DFT results

With DFT-PBEsol, we obtain for Ca3SnPb2Hg3O6Cl6 in Cm a hole effective mass (harmonic mean over directions) of 0.988 m_e, a VRH shear modulus G of 17.62 GPa, a Young's modulus (Voigt–Reuss–Hill average) of 47.02 GPa, a max. Γ phonon freq. (computed cell) of 597.7 cm⁻¹, a CaPbHgO2Cl2–CaSnHgO2Cl2 mixing energy (Cm endmembers as reference) of -3.165 meV/atom and a νH of 0.334. Calculations on Fr2KYBr6 in Fm-3m with DFT-r2SCAN (remark: doubtful) yield a hole effective mass (harmonic mean over directions) of 1.842 m_e. Calculations on triclinic ordered BiI0.5Br2.5 in P1, triclinic with r2SCAN+D3(BJ) (remark: doubtful) yield a hole effective mass (harmonic mean over directions) of 1.559 m_e. Calculations on orthorhombic TlInCdGeSe4 in I222, orthorhombic with rMS-RPBEl yield a hole effective mass (harmonic mean over directions) of 0.676 m_e. With DFT (LDA), we obtain for monoclinic Sn3PtS8 in P2/m, monoclinic a hole effective mass (harmonic mean over directions) of 1.742 m_e. With DFT (LDA), we obtain for SrCa3Se4 in Imma a hole effective mass (harmonic mean over directions) of 0.378 m_e. With DFT-HSE06, we obtain for cubic NbCoPb in F-43m, cubic (remark: doubtful) a hole effective mass (harmonic mean over directions) of 0.570 m_e. Calculations on triclinic BiSb7O14 in P1, triclinic with TPSS (remark: doubtful) yield a hole effective mass (harmonic mean over directions) of 2.104 m_e. Calculations on In3Al2GaSb6 in P31m with mBJ yield a hole effective mass (harmonic mean over directions) of 0.148 m_e. Calculations on tetragonal ordered MgSn0.5Si0.5As2 in I-4, tetragonal with LDA (VWN) yield a hole effective mass (harmonic mean over directions) of 0.216 m_e. Calculations on rhombohedral ordered ZnTe0.25Se0.75 in R-3m, rhombohedral with DFT (LDA) yield a hole effective mass (harmonic mean over directions) of 0.323 m_e. Calculations on Cd2HgZn3Te6 in P31m with DFT-PBEsol yield a hole effective mass (harmonic mean over directions) of 0.140 m_e, a VRH shear modulus G of 17.41 GPa, a Young's modulus (Voigt–Reuss–Hill average) of 46.22 GPa, a max. Γ phonon freq. (computed cell) of 174.9 cm⁻¹, a CdZnTe2–HgZnTe2 mixing energy (P3m1 endmembers as reference) of 0.581 meV/atom and a νH of 0.328. With r2SCAN+rVV10, we obtain for orthorhombic Pb6Te3SeS2 in Pmmm, orthorhombic (remark: doubtful) a hole effective mass (harmonic mean over directions) of 0.109 m_e. Calculations on Pb2CdO2I2 in C2/m with DFT (LDA) yield a hole effective mass (harmonic mean over directions) of 1.103 m_e. With GAM, we obtain for Zn3Al2Te6 in R3 a hole effective mass (harmonic mean over directions) of 0.639 m_e. With MS1, we obtain for orthorhombic ScAsTe in Pnma, orthorhombic (remark: doubtful: the gap is so narrow that the bands may be inverted) a hole effective mass (harmonic mean over directions) of 0.341 m_e. Calculations on monoclinic CsBeCl3 in C2/m, monoclinic with DFT-PBEsol yield a hole effective mass (harmonic mean over directions) of 4.253 m_e, a VRH shear modulus G of 5.60 GPa, a Young's modulus (Voigt–Reuss–Hill average) of 14.63 GPa, a νH of 0.306 and a longitudinal wave velocity of the polycrystalline aggregate of 2.593 km/s. With r2SCAN+rVV10, we obtain for monoclinic tungsten(VI) dichloride dioxide (WO2Cl2) in Cc, monoclinic (remark: doubtful) a hole effective mass (harmonic mean over directions) of 2.302 m_e. Calculations on monoclinic Ba3Zn2NiO6 in C2, monoclinic with r2SCAN+rVV10 yield a hole effective mass (harmonic mean over directions) of 2.181 m_e, a largest atomic spin magnetic moment of 1.552 Bohr magnetons and a BaZnO2–BaNiO2 mixing energy (P3121 endmembers as reference) of 7.939 meV/atom. Calculations on triclinic ordered SiSe0.5S0.5 in P1, triclinic with rev-vdW-DF2 yield a hole effective mass (harmonic mean over directions) of 0.909 m_e and a SiSe–SiS mixing energy (Cmc21 endmembers as reference) of 1.370 meV/atom. With MS1, we obtain for triclinic Hf2PdS6 in P-1, triclinic (remark: doubtful) a hole effective mass (harmonic mean over directions) of 1.216 m_e. Calculations on Mg2Zn6SeS3Te4 in Fmm2 with DFT-r2SCAN (remark: doubtful) yield a hole effective mass (harmonic mean over directions) of 0.384 m_e. Calculations on rhombohedral RbTlI2 in R-3m, rhombohedral with DFT-HSE06 (remark: doubtful) yield a hole effective mass (harmonic mean over directions) of 1.408 m_e. With DFT-PBEsol, we obtain for monoclinic Cs2SrGe2Se4 in C2/m, monoclinic a hole effective mass (harmonic mean over directions) of 0.498 m_e. With AM05, we obtain for monoclinic Rb2TeBr3ClI2 in Cm, monoclinic a hole effective mass (harmonic mean over directions) of 1.232 m_e. With DFT (LDA), we obtain for cubic NaPbIrH6 in F-43m, cubic (remark: doubtful) a hole effective mass (harmonic mean over directions) of 2.384 m_e. Calculations on tetragonal K2TeBr4 in I4/mmm, tetragonal with DFT-PBEsol (remark: doubtful) yield a hole effective mass (harmonic mean over directions) of 3.903 m_e. Calculations on rhombohedral Th2S2SeH2 in R-3m, rhombohedral with optB86b-vdW (remark: doubtful) yield a hole effective mass (harmonic mean over directions) of 1.106 m_e. Calculations on rhombohedral NaRhSe2 in R-3m, rhombohedral with DFT (LDA) yield a hole effective mass (harmonic mean over directions) of 1.541 m_e. Calculations on NbSe2Br2 in C2/m with r2SCAN+D3(BJ)-ATM yield a hole effective mass (harmonic mean over directions) of 1.726 m_e. With DFT-HSE06, we obtain for triclinic MgCd2Te2Se in P1, triclinic a hole effective mass (harmonic mean over directions) of 0.353 m_e and a MgCd2Te3–MgCd2Se3 mixing energy (Cc endmembers as reference) of 13.17 meV/atom. With DFT-r2SCAN, we obtain for orthorhombic CaInClBr2 in Cmcm, orthorhombic a hole effective mass (harmonic mean over directions) of 1.316 m_e.